Computed values

Q: What does DFT (r2SCAN) give for orthorhombic Ba2 Ge2 Ni1 (110) (space group Cmmm) (nonmagnetic calculation)?
A: The electron work function is 1.87 eV.

Task: estimate the DFT (r2SCAN) result for MnGaO3 (space group Ibca).
Answer: E_form -2.07 eV atom⁻¹

Q: What does r2SCAN+U give for tetragonal Fe1 Ni12 O13 (space group I4/m)?
A: The net spin moment is 0.00 Bohr magnetons per atom.

Task: estimate the r2SCAN+rVV10 result for 1T-VSe2 (space group P-3m1).
Answer: density 5.63 g/cm³, E_hull (compound itself excluded from the hull) 11 meV/atom, cohesive energy (E_coh) 4.29 eV atom⁻¹ and N(EF) 0.45 per eV per atom

Q: What does hybrid DFT (HSE06) give for monoclinic O6 S1 U1 (space group C2/m)?
A: The calculated min. direct gap is 4.77 eV.

Task: estimate the DFT (r2SCAN) result for cubic Fe1 Sc1 (space group Pm-3m).
Answer: density 4.92 g/cm³, E_hull (compound itself excluded from the hull) 237 meV/atom, cohesive energy (E_coh) 4.23 eV atom⁻¹ and N(EF) 1.45 per eV per atom

Task: estimate the r2SCAN+rVV10 result for tetragonal Ba3 Br1 O6 Ti2 (space group P4/nmm).
Answer: E_form -3.23 eV atom⁻¹

Task: estimate the the study of doping limits (r2SCAN, against HSE06's band edges) result for LiNbO3-type ZnSnO3 (space group R3c).
Answer: Fermi-level limit for hole doping, measured upward from the top of the valence band 1.83 eV and n-type Fermi-level limit below EC -0.83 eV

Q: What does hybrid DFT (HSE06) give for tetragonal Cd1 Fe1 Mn2 Te4 (space group I-42m)?
A: The calculated min. direct gap is 2.41 eV and the calculated band gap with SOC is 2.36 eV.

Q: What does DFT (r2SCAN) give for monoclinic Hf3 Lu2 (space group P21/m)?
A: The net spin moment is 0.00 Bohr magnetons per atom.

Q: What does HSE06, as a correction to r2SCAN+rVV10 give for monoclinic O5 Pb2 U1 (001) (space group C2/c) (against: water)?
A: The HSE06 ionisation potential (IP) is 6.03 eV and the EA (HSE06) is 2.81 eV.

Q: What does DFT (r2SCAN) give for Ti7Nb2N9 (space group R-3m)?
A: The cell volume per atom is 9.7 Å^3/atom.